| compound | case | theory | remark | C_Q (e²qQ/h) of ¹⁷O [MHz] | asymmetry parameter of the nuclear quadrupole interaction |
|---|---|---|---|---|---|
| amorphous form of InGaZnO4 | O atom (bonded to 2 In and 2 Zn; 3.66 Å from the defect) at interstitial H (charge +1; as a hydroxyl; nearest metals Zn at 2.4 Å, Zn at 2.5 Å, Zn at 2.6 Å, In at 2.7 Å and Zn at 2.9 Å) | r²SCAN | such values missed their lab check; a learned potential made the glass; includes a lasting rearrangement of the glass; the sign means little, as η is near 1 | -3.22 | 0.91 |